Task: estimate the DFT-r2SCAN result for a neutral Pd vacancy (12-fold site) in Pd5SnSe (space group P4/mmm) (28-atom cell).
Answer: density of states within about 0.4 eV of the Fermi energy 0.560 states/eV per atom

Task: estimate the r2SCAN+SOC result for rhombohedral Zr6NO (space group R-3).
Answer: density of states within about 0.4 eV of the Fermi energy 0.636 states/eV per atom

Q: What does rVV10 give for O substituting for N in W2NCl8 (space group P-1) (1 in 4)?
A: The density of states within about 0.4 eV of the Fermi energy is 0.655 states/eV per atom.

Task: estimate the DFT-r2SCAN result for a neutral Va_Sr center in cubic Ta4Sr3O12 (space group Im-3) (periodic cell with 38 atoms).
Answer: density of states within about 0.4 eV of the Fermi energy 0.146 states/eV per atom

Task: estimate the SCAN+rVV10 result for monoclinic Sn2Mg5 (space group C2/c).
Answer: density of states within about 0.4 eV of the Fermi energy 0.368 states/eV per atom

Task: estimate the DFT (LDA) result for Co2PdAl3 (space group P4/mmm).
Answer: density of states within about 0.4 eV of the Fermi energy 0.442 states/eV per atom

Q: What does HISS give for hexagonal NbTiCN (space group P-6m2)?
A: The density of states within about 0.4 eV of the Fermi energy is 0.379 states/eV per atom.

Task: estimate the DFT (LDA) result for a neutral W vacancy (next to 2 Ti and 6 W) in Ti3W5 (space group C2/m) (24-atom cell).
Answer: density of states within about 0.4 eV of the Fermi energy 1.063 states/eV per atom

Q: What does WC give for tetragonal Al3PdNi4 (space group P4/mmm)?
A: The density of states within about 0.4 eV of the Fermi energy is 0.422 states/eV per atom.

Q: What does DFT-PBEsol give for a neutral Va_Bi center in tetragonal Bi2Zn2Ba (space group I4/mmm) (periodic cell with 25 atoms)?
A: The density of states within about 0.4 eV of the Fermi energy is 0.279 states/eV per atom.

Q: What does r2SCAN+SOC give for a Cl_O center (site 3 of 3) in monoclinic Ba6O5F (space group C2/m) (substituted fraction x = 1/15)?
A: The density of states within about 0.4 eV of the Fermi energy is 0.220 states/eV per atom.

Q: What does DFT-HSE06 give for As substituting for Cu in Cu3Sn (space group P63/mmc) (1 in 18)?
A: The density of states within about 0.4 eV of the Fermi energy is 0.222 states/eV per atom.